Relaxed structures from a DFT study of the In vacancy at the In core of the 90° Shockley partial in InP (F-43m)

They can include metastable forms and reference structures, such as a clean host or a free molecule. Learned potentials proposed many of the starting structures, and made any amorphous part.

The defect in the dipole's cell (In287P288, charge -3), relaxed in r2SCAN:
575
Lattice="20.4103 -20.5032 0.021 22.9027 20.5032 -0.0398 0 0 16.707" pbc="T T T"
P 23.511 -14.091 0.01
In 25.888 -13.183 0.019
P 25.879 -10.641 0.022
In 21.091 -9.822 0.014
In 28.284 -9.794 0.027
P 21.137 -7.267 0.022
P 28.315 -7.253 0.043
In 23.552 -6.397 0.036
In 18.912 -3.001 0.013
P 19.336 -0.465 0.038
P 3.605 -0.422 0.017
In 21.761 0.431 0.045
In 28.837 0.361 0.028
P 29.318 2.946 0.05
P 7.868 3.027 0.019
P 22.065 2.983 0.04
P 14.997 3.098 0.049
In 31.81 3.718 0.034
In 24.504 3.846 0.048
In 10.23 3.895 0.019
In 17.379 3.902 0.042
P 31.865 6.334 -0.013
P 17.435 6.436 0.032
P 24.601 6.415 0.02
In 12.645 7.263 0.015
In 19.831 7.283 0.018
In 27.03 7.266 0.019
P 12.639 9.795 0.016
P 19.841 9.83 -0.001
P 27.06 9.839 -0.013
In 15.048 10.602 0.019
In 22.237 10.698 -0.014
In 29.484 10.695 -0.023
P 15.027 13.13 0.025
In 30.72 -6.397 0.056
P 30.778 -3.858 0.065
P 23.682 -3.848 0.052
In 26.105 -2.968 0.063
P 26.377 -0.428 0.104
In 8.127 0.479 0.063
In 33.191 -3.095 0.157
In 14.521 0.6 0.233
P 33.973 -0.626 0.585
In 12.029 0.634 1.455
P 35.995 -0.656 1.597
P 12.719 -3.669 1.824
P 17.629 -17.502 2.046
P 15.021 -10.661 2.044
In 12.656 -6.266 1.967
In 36.534 -3.153 1.998
In 15.252 -2.939 2.044
In 40.908 0.452 1.994
In 35.511 3.718 2.009
P 35.502 6.329 2.024
P 25.817 13.265 2.044
In 20.975 14.088 2.047
In 28.233 14.127 2.043
P 20.864 16.642 2.01
In 23.242 17.514 2.013
P 22.909 20.066 2.008
In 20.031 -16.643 2.073
P 19.916 -14.088 2.081
P 27.073 -14.037 2.102
In 15.011 -13.253 2.058
In 22.319 -13.23 2.101
P 22.296 -10.676 2.101
P 29.449 -10.677 2.112
In 31.855 -9.871 2.127
In 10.206 -9.766 2.079
In 17.453 -9.819 2.08
In 24.698 -9.799 2.119
P 24.741 -7.252 2.122
P 31.837 -7.347 2.138
P 10.228 -7.167 2.066
P 17.503 -7.25 2.083
In 19.938 -6.407 2.108
In 27.151 -6.38 2.135
P 5.235 -3.811 2.07
P 20.076 -3.849 2.122
P 27.273 -3.836 2.145
In 22.517 -2.976 2.14
In 7.653 -2.913 2.113
P 15.873 -0.453 2.136
In 4.796 0.436 2.125
In 18.247 0.417 2.145
P 33.026 2.904 2.144
P 4.368 2.978 2.08
P 11.403 3.05 2.077
P 18.497 2.97 2.123
P 25.682 2.994 2.146
In 20.899 3.846 2.131
In 6.708 3.931 2.093
In 13.77 3.952 2.103
P 21.001 6.404 2.106
P 28.227 6.399 2.11
P 13.834 6.478 2.119
In 30.673 7.213 2.094
In 9.059 7.294 2.073
In 16.245 7.26 2.122
In 23.409 7.275 2.104
P 16.247 9.796 2.115
P 23.436 9.839 2.076
P 30.702 9.814 2.063
In 18.636 10.66 2.089
In 25.849 10.699 2.071
P 18.595 13.206 2.06
In 34.245 -6.589 2.153
P 34.225 -4.084 2.228
In 29.694 -2.954 2.178
P 22.842 -0.43 2.176
P 30.003 -0.413 2.15
In 25.291 0.443 2.205
In 28.164 3.813 2.154
P 7.258 -0.373 2.273
In 32.482 0.377 2.378
P 12.275 -0.427 3.818
In 37.071 0.398 3.85
In 11.618 -2.9 4.017
P 39.606 -0.427 3.985
P 16.264 -14.101 4.143
In 13.818 -9.766 4.131
P 13.842 -7.173 4.095
P 37.719 -3.905 4.122
In 1.16 0.438 4.133
P 36.833 2.956 4.074
In 39.261 3.828 4.083
In 34.29 7.221 4.124
In 29.497 10.719 4.144
P 22.181 13.231 4.135
P 29.504 13.308 4.126
In 17.393 14.05 4.145
In 24.579 14.092 4.131
P 24.456 16.649 4.106
In 19.644 17.536 4.075
P 21.225 -17.515 4.165
In 23.615 -16.649 4.197
P 23.512 -14.097 4.192
In 18.683 -13.248 4.166
In 25.901 -13.223 4.215
P 11.411 -10.681 4.159
P 18.673 -10.683 4.165
P 25.867 -10.68 4.21
In 21.091 -9.826 4.188
In 28.272 -9.846 4.218
P 21.145 -7.269 4.19
P 28.272 -7.312 4.225
In 30.667 -6.473 4.228
In 16.295 -6.373 4.171
In 23.562 -6.393 4.21
In 9.023 -6.251 4.162
P 16.403 -3.809 4.181
P 23.707 -3.842 4.217
P 9.056 -3.642 4.168
In 3.952 -2.995 4.155
In 18.875 -2.983 4.204
In 26.135 -2.959 4.242
P 3.567 -0.447 4.169
In 14.67 0.385 4.209
P 14.907 2.957 4.159
P 22.055 2.981 4.225
P 7.859 3.104 4.174
In 17.301 3.816 4.2
In 24.491 3.856 4.226
In 10.239 3.957 4.178
P 31.873 6.328 4.199
P 17.407 6.369 4.201
P 24.599 6.425 4.196
P 10.252 6.487 4.165
In 19.804 7.24 4.194
In 12.651 7.296 4.211
In 27.029 7.28 4.188
P 12.642 9.826 4.206
P 19.83 9.794 4.171
P 27.069 9.856 4.159
In 15.055 10.612 4.212
In 22.225 10.673 4.165
P 15.035 13.138 4.226
P 30.707 -3.967 4.264
In 33.089 -3.079 4.278
P 19.262 -0.444 4.298
P 26.511 -0.424 4.256
In 21.689 0.433 4.267
P 29.354 2.942 4.253
In 31.848 3.716 4.276
In 29.028 0.348 4.38
In 8.354 0.591 4.42
P 32.576 -0.679 4.618
In 10.853 0.59 5.655
P 36.293 -0.496 6.055
In 40.828 0.431 6.097
P 17.596 -17.513 6.22
In 15.046 -13.229 6.235
P 15.036 -10.651 6.224
In 10.203 -9.783 6.249
P 17.518 -7.256 6.247
P 10.219 -7.19 6.247
In 12.658 -6.322 6.22
P 5.206 -3.855 6.233
P 12.721 -3.741 6.191
In 36.526 -3.041 6.203
In 7.615 -2.943 6.246
P 11.418 3.028 6.22
In 35.595 3.801 6.217
P 35.543 6.383 6.212
P 30.69 9.828 6.237
In 25.839 10.678 6.248
P 18.601 13.189 6.223
P 25.799 13.24 6.22
In 20.973 14.095 6.216
In 28.214 14.092 6.211
P 20.853 16.654 6.167
In 23.232 17.528 6.186
P 22.883 20.082 6.175
In 20.009 -16.661 6.251
P 19.903 -14.099 6.259
P 27.086 -14.066 6.311
In 22.31 -13.243 6.281
P 22.286 -10.685 6.281
P 29.461 -10.697 6.31
In 31.856 -9.85 6.317
In 17.465 -9.818 6.251
In 24.689 -9.81 6.297
P 24.73 -7.262 6.303
P 31.845 -7.323 6.321
In 34.243 -6.516 6.326
In 19.95 -6.409 6.275
In 27.141 -6.394 6.315
P 20.094 -3.855 6.277
P 27.259 -3.855 6.335
In 22.532 -2.984 6.301
In 15.215 -2.937 6.292
In 29.648 -2.894 6.331
P 7.005 -0.453 6.346
P 22.891 -0.442 6.316
In 4.645 0.426 6.296
In 25.326 0.435 6.321
P 4.384 2.982 6.263
P 18.443 2.955 6.306
P 25.675 2.992 6.312
In 13.8 3.85 6.253
In 20.864 3.828 6.305
In 28.143 3.832 6.319
In 6.753 3.893 6.295
P 13.829 6.4 6.278
P 20.983 6.389 6.288
P 28.216 6.411 6.279
In 16.229 7.225 6.287
In 30.656 7.241 6.265
In 9.078 7.261 6.289
In 23.395 7.258 6.284
P 16.25 9.764 6.289
P 23.425 9.822 6.257
In 18.636 10.642 6.257
P 34.216 -3.994 6.36
In 18.027 0.417 6.367
P 33.199 2.877 6.351
P 15.551 -0.393 6.466
P 30.2 -0.448 6.46
In 33.885 0.344 6.459
P 10.636 -0.438 8.021
In 37.413 0.409 8.114
In 11.272 -2.927 8.179
P 39.805 -0.452 8.249
P 21.228 -17.518 8.342
P 16.271 -14.082 8.331
In 18.688 -13.237 8.346
P 11.404 -10.68 8.341
P 18.669 -10.675 8.347
In 13.823 -9.799 8.325
P 13.873 -7.22 8.304
In 8.943 -6.372 8.339
In 16.319 -6.405 8.342
P 37.737 -3.949 8.267
P 8.85 -3.817 8.347
P 16.469 -3.847 8.34
In 3.969 -2.975 8.325
In 1.151 0.432 8.338
P 7.931 2.938 8.343
P 36.878 2.939 8.29
In 39.275 3.855 8.284
P 31.861 6.325 8.341
In 34.278 7.224 8.303
P 27.044 9.822 8.341
In 22.228 10.687 8.341
In 29.468 10.668 8.333
P 22.183 13.246 8.31
P 29.437 13.238 8.307
In 17.397 14.014 8.31
In 24.585 14.106 8.306
P 24.466 16.665 8.276
In 19.663 17.493 8.27
In 23.624 -16.657 8.371
P 23.518 -14.099 8.371
In 25.905 -13.208 8.392
P 25.883 -10.661 8.386
In 21.086 -9.822 8.365
In 28.288 -9.809 8.391
P 21.133 -7.266 8.371
P 28.316 -7.266 8.401
In 23.548 -6.396 8.388
In 30.718 -6.402 8.412
P 30.776 -3.862 8.419
P 23.68 -3.848 8.401
In 18.923 -3.006 8.377
In 26.103 -2.969 8.413
P 19.313 -0.465 8.381
P 3.593 -0.43 8.438
In 8.24 0.36 8.409
In 21.742 0.427 8.398
In 28.835 0.358 8.38
P 29.316 2.942 8.403
P 14.925 3.035 8.38
P 22.05 2.977 8.393
In 31.809 3.711 8.386
In 10.305 3.795 8.373
In 24.491 3.839 8.402
In 17.32 3.854 8.396
P 10.264 6.36 8.365
P 17.414 6.398 8.383
P 24.59 6.406 8.374
In 12.64 7.248 8.361
In 19.811 7.26 8.373
In 27.019 7.252 8.373
P 12.638 9.782 8.37
P 19.831 9.812 8.353
In 15.045 10.595 8.371
P 15.025 13.125 8.379
In 33.188 -3.098 8.511
P 26.375 -0.43 8.452
In 14.421 0.532 8.636
P 33.972 -0.628 8.938
P 35.992 -0.66 9.95
In 11.985 0.216 10.137
P 12.717 -3.682 10.245
P 17.627 -17.502 10.401
In 20.029 -16.643 10.427
P 19.911 -14.087 10.434
In 15.01 -13.263 10.422
In 22.314 -13.229 10.449
P 15.025 -10.675 10.423
In 10.205 -9.771 10.435
In 17.454 -9.828 10.438
P 17.512 -7.26 10.444
P 10.225 -7.177 10.423
In 12.65 -6.263 10.362
P 5.228 -3.807 10.419
In 36.532 -3.158 10.351
In 15.24 -2.998 10.413
In 40.897 0.451 10.354
P 4.414 2.969 10.436
In 35.509 3.716 10.365
In 6.787 3.853 10.414
In 13.696 3.895 10.415
P 35.499 6.326 10.382
In 30.672 7.209 10.448
In 9.08 7.254 10.431
P 23.432 9.835 10.432
P 30.701 9.809 10.418
In 18.625 10.646 10.439
In 25.845 10.698 10.425
P 18.589 13.194 10.413
P 25.814 13.264 10.398
In 20.969 14.08 10.4
In 28.231 14.128 10.397
P 20.859 16.635 10.365
In 23.238 17.508 10.367
P 22.892 20.059 10.376
P 27.1 -14.099 10.464
P 22.292 -10.675 10.451
P 29.454 -10.709 10.473
In 31.853 -9.883 10.478
In 24.694 -9.799 10.467
P 31.835 -7.357 10.493
P 24.739 -7.251 10.472
In 34.242 -6.595 10.506
In 19.943 -6.412 10.463
In 27.148 -6.377 10.484
P 20.09 -3.854 10.479
P 27.272 -3.834 10.496
In 22.527 -2.976 10.494
In 29.694 -2.955 10.531
In 7.645 -2.91 10.484
P 15.863 -0.488 10.507
P 22.848 -0.43 10.52
P 30.003 -0.414 10.502
In 4.883 0.432 10.502
In 18.264 0.405 10.505
P 11.399 2.821 10.475
P 33.024 2.903 10.499
P 18.474 2.962 10.482
P 25.683 2.993 10.496
In 20.885 3.841 10.483
In 28.165 3.811 10.506
P 13.808 6.427 10.468
P 20.991 6.399 10.463
P 28.226 6.397 10.463
In 16.219 7.231 10.463
In 23.402 7.27 10.459
P 16.236 9.772 10.466
P 34.223 -4.089 10.581
In 25.295 0.443 10.554
P 7.382 -0.352 10.697
In 32.481 0.376 10.731
In 11.501 -2.338 12.139
In 37.062 0.396 12.204
P 39.594 -0.432 12.34
P 36.83 2.953 12.429
In 39.258 3.824 12.438
In 19.641 17.532 12.428
P 21.238 -17.513 12.511
In 23.628 -16.644 12.528
P 16.264 -14.106 12.504
P 23.51 -14.094 12.537
In 18.682 -13.25 12.52
In 25.901 -13.229 12.541
P 11.412 -10.673 12.519
P 18.675 -10.686 12.522
In 13.816 -9.753 12.501
In 21.091 -9.827 12.54
P 21.15 -7.27 12.545
P 13.847 -7.157 12.472
In 16.307 -6.381 12.53
In 9.033 -6.215 12.505
P 37.717 -3.911 12.475
P 16.421 -3.817 12.542
P 9.072 -3.608 12.506
In 3.954 -2.995 12.505
P 3.585 -0.447 12.508
In 1.172 0.44 12.479
P 14.89 3.071 12.53
In 10.3 3.901 12.503
P 10.272 6.434 12.535
P 24.604 6.428 12.548
In 34.291 7.227 12.481
In 27.033 7.285 12.54
P 19.828 9.8 12.526
P 27.074 9.862 12.512
In 22.225 10.676 12.52
In 29.502 10.731 12.495
P 22.182 13.232 12.49
P 29.513 13.321 12.476
In 17.39 14.044 12.498
In 24.581 14.094 12.485
P 24.457 16.651 12.46
P 25.867 -10.684 12.552
In 28.267 -9.839 12.556
P 28.269 -7.306 12.572
In 30.666 -6.472 12.579
In 23.564 -6.39 12.561
P 30.706 -3.966 12.617
P 23.713 -3.84 12.572
In 33.089 -3.08 12.63
In 18.89 -2.992 12.56
In 26.139 -2.955 12.595
P 19.293 -0.452 12.648
P 26.515 -0.421 12.606
In 21.717 0.435 12.617
In 14.984 0.578 12.586
P 29.356 2.945 12.606
P 22.062 2.985 12.571
P 7.922 3.067 12.56
In 31.849 3.719 12.63
In 17.337 3.857 12.567
In 24.499 3.86 12.576
P 31.875 6.332 12.554
P 17.401 6.396 12.557
In 12.655 7.283 12.561
In 19.808 7.251 12.55
P 12.641 9.811 12.558
In 15.053 10.602 12.563
P 15.032 13.129 12.578
In 29.031 0.352 12.732
In 8.563 0.62 12.903
P 32.578 -0.679 12.971
P 11.072 0.667 14.28
P 12.653 -3.515 14.358
P 36.29 -0.497 14.41
In 40.825 0.429 14.444
In 12.632 -6.156 14.517
P 20.853 16.652 14.521
In 23.233 17.527 14.539
P 22.879 20.08 14.512
P 17.598 -17.516 14.57
In 20.01 -16.661 14.594
P 19.903 -14.1 14.61
P 27.081 -14.045 14.647
In 15.047 -13.226 14.591
In 22.307 -13.239 14.626
P 22.286 -10.683 14.631
P 29.457 -10.676 14.648
P 15.042 -10.647 14.581
In 17.471 -9.818 14.609
In 24.687 -9.804 14.637
In 10.214 -9.745 14.601
P 17.527 -7.258 14.607
P 10.232 -7.14 14.593
In 19.957 -6.412 14.631
P 20.103 -3.858 14.635
P 5.216 -3.84 14.586
In 7.63 -2.951 14.565
In 36.526 -3.042 14.556
In 15.184 -2.933 14.616
In 4.69 0.455 14.597
P 11.329 2.869 14.632
P 4.389 3.001 14.603
In 35.594 3.804 14.572
In 6.749 3.922 14.633
P 13.792 6.355 14.64
P 20.994 6.4 14.639
P 28.225 6.422 14.631
P 35.544 6.387 14.567
In 9.066 7.29 14.612
In 23.407 7.267 14.636
In 30.663 7.259 14.619
P 16.236 9.746 14.644
P 23.434 9.831 14.609
P 30.703 9.85 14.589
In 18.625 10.634 14.612
In 25.848 10.688 14.601
P 18.596 13.182 14.577
P 25.811 13.251 14.574
In 20.969 14.093 14.569
In 28.227 14.104 14.561
In 31.858 -9.847 14.666
P 24.731 -7.257 14.653
P 31.846 -7.321 14.671
In 34.244 -6.516 14.677
In 27.14 -6.387 14.663
P 34.216 -3.995 14.713
P 27.26 -3.85 14.689
In 22.539 -2.983 14.657
In 29.65 -2.891 14.684
P 7.076 -0.44 14.667
P 22.906 -0.441 14.67
In 18.102 0.428 14.723
In 25.339 0.439 14.676
P 33.199 2.879 14.705
P 18.47 2.97 14.657
P 25.683 2.998 14.663
In 13.749 3.793 14.683
In 20.892 3.839 14.656
In 28.15 3.841 14.672
In 16.202 7.202 14.653
P 15.602 -0.388 14.802
P 30.201 -0.444 14.814
In 33.884 0.346 14.813
P 10.522 -0.25 16.244
In 11.303 -2.805 16.437
In 37.415 0.41 16.466
P 13.855 -7.161 16.592
P 37.738 -3.947 16.62
P 39.808 -0.451 16.6
P 36.881 2.94 16.642
In 39.279 3.854 16.634
P 24.473 16.672 16.63
In 19.665 17.494 16.623
P 21.222 -17.518 16.685
In 23.61 -16.648 16.713
P 16.277 -14.083 16.683
In 18.693 -13.237 16.701
P 11.407 -10.662 16.69
P 18.675 -10.675 16.703
In 13.817 -9.756 16.655
In 16.313 -6.386 16.686
In 8.973 -6.32 16.689
P 16.448 -3.827 16.671
P 8.895 -3.743 16.685
In 3.978 -2.972 16.679
In 1.157 0.432 16.662
P 10.248 6.432 16.691
In 34.281 7.237 16.654
P 22.189 13.256 16.662
P 29.464 13.273 16.66
In 17.399 14.017 16.663
In 24.592 14.113 16.659
